Calculated properties

| Crystal | Space group | System | Method | Result |
|---|---|---|---|---|
| In7P3As3Sb | Imm2 | +1.12% shear strain between [100] and [001] | GFN1-xTB (tight binding) | strain energy -3.528 meV/atom; τ_shear 0.121 GPa |
| LaAuO2 | Pnnm | +1% biaxial strain in the (010) plane | optB88-vdW | strain energy 1.812 meV/atom; half-trace of the in-plane stress tensor (compression negative) 1.610 GPa |